{"formula": "C1 N4 Ta2 V3", "sg": "P3m1", "xc": "PBE", "cell volume per atom [Å³ per atom]": 9.8}